Within PBEsol, Reuss's bound at 300 K, K3W4O12 (P4/mmm) is found to have a Reuss lower bound on the bulk modulus at room temperature from GGA-PBEsol of 217 GPa.